First-principles data

* PuNaCs2Cl6 in I4/m: r2SCAN+rVV10 shifted to the HSE06 gap long-wavelength limit of the optical refractive index n_∞ 1.63, electronic part of the relative permittivity (ε_el) 2.64, n(589 nm) 1.64, zero-frequency electronic birefringence Δn(0) 0.003, birefringence Δn at 589 nm 0.004, Abbe no. 56
* Zr2ScB6 in P6/mmm: r2SCAN meta-GGA second-order elastic constant C11 563 GPa, second-order elastic constant C12 48.7 GPa, second-order elastic constant C13 100 GPa, second-order elastic constant C33 434 GPa, second-order elastic constant C44 239 GPa